| Formula | Symmetry | Case | Method | Result |
|---|---|---|---|---|
| Na2Cu(SO4)2·2H2O | P21/c | (100) surface, ending in half a plane of CuO2 over H | DFT-r2SCAN | moment within spheres of topmost atoms (Cu) 0.62 μB |
| monoclinic barium hexahydroxocuprate(II) | P21/c, monoclinic | (0 0 1) surface, terminated by half a plane of H over O, from the bulk band edges | DFT-HSE06 | electron affinity 0.93 eV |